## V_O in amorphous In-Ga-Zn-O (In:Ga:Zn = 3:2:1 at. ratio), 3-site average, 3 In + 1 Ga around O
hybrid DFT (HSE06) results
remark: a learned potential made the glass; not checked against measurements; the RPA puts such levels lower in energy; some of its traps are shallow in r2SCAN, and may ionise in a larger cell
(+2/0) level's depth below the conduction band minimum: -0.21 eV
+2/0 transition level below the conduction band, with both charges kept at one site: -0.07 eV